Computed values

Au5Sn in R32, neutral Sn vacancy, 24-atom cell by GGA-PBEsol → DOS near EF (about ±0.4 eV) 0.309 states/eV per atom
cubic MgAg2La in Fm-3m by GGA-PBEsol → DOS near EF (about ±0.4 eV) 0.702 states/eV per atom, highest Γ-point phonon frequency of the simulation cell 179.9 cm^-1